Calculated properties

crystal  space group  system  theory  remark  result
Ti3S4Te2  #164  -2.25% biaxial strain in the (0001) plane  r2SCAN+D3(BJ)  -  electronic density of states near the Fermi level (within about 0.2 eV) 0.363 states/eV per atom; ΔE vs. the undeformed cell 10.34 meV per atom; average of the two in-plane principal stresses (tension taken as positive) -3.490 GPa
C34H22S4  #12  at 0.5 GPa  SCC-DFTB+LJ (tight binding)  -  calculated energy band gap 0.98 eV
Lu2NO  #74  -  SevenNet-l3i5 (machine-learned potential)  -  average volume per atom 12.9 A^3/atom
FeCoPtNi  Pmmm  +1% biaxial strain in the (001) plane, other dimensions held  DFT (PBEsol)  -  electronic density of states near the Fermi level (within about 0.2 eV) 0.770 states/eV per atom; spin polarisation near the Fermi level -44.87 %; highest spin magnetic moment among all atomic sites 2.874 μB; average of the two in-plane principal stresses (tension taken as positive) 4.945 GPa
HfMnRhFe  #93  -  SevenNet-l3i5 (machine-learned potential)  -  average volume per atom 14.6 A^3/atom
Ti2NbVO8  #10  -  r2SCAN meta-GGA  -  calculated energy band gap 0.44 eV
CsCrTe2  R3m  +1% biaxial strain in the (0001) plane  DFT-LDA  -  magnetization M 0.75 μB per atom
C6N6O3  #4  at 6 GPa  HISS  -  calculated smallest valence-to-conduction band gap at the same k-point 4.198 eV
Mg4Mo2N  #139  -  DFT (PBEsol)  -  formation energy per atom 0.41 eV atom⁻¹
CsPdO6I  #149  -  SevenNet-l3i5 (machine-learned potential)  -  average volume per atom 18.4 A^3/atom
TlHBr2  #140  +1.5% shear strain between [110] and [001]  HSEsol  -  conduction-band effective mass 0.31 m₀
Ru2Ir9Co  #123  -1% biaxial strain in the (100) plane  optPBE-vdW  doubtful  highest spin magnetic moment among all atomic sites 0.377 μB
MoRuCoAl  #47  -  DFT (PBEsol)  -  formation energy per atom -0.17 eV atom⁻¹
K2AgCoCl6  #164  -  DFT (PBEsol)  -  minimum optical phonon frequency ω_min at the Γ point (imaginary modes negative) 21.98 cm-1
NiCo2HfO6  #146  +2.4% biaxial strain in the (0001) plane  HISS  -  magnetization M 0.20 μB per atom
TiNbMo2O6  #146  -  r2SCAN meta-GGA  -  lattice parameter a 5.000 Å; c-axis length 15.39 Å; density 6.408 g cm⁻³; average nearest-neighbor distance ⟨dNN⟩ 2.028 Å; minimum distance from Ti to its nearest neighbors 1.953 Å; maximum first-shell bond length around titanium 2.084 Å